Computed values

According to HSE06@PBE, a 2D sheet of ordered Sn0.75Si0.25S2 has an electron affinity of 5.11 eV.

According to hybrid DFT (HSE06), the (11-20) surface of ordered AlP0.2As0.8 (R3m, rhombohedral) (6.0 Å film) has an electron affinity of 4.90 eV.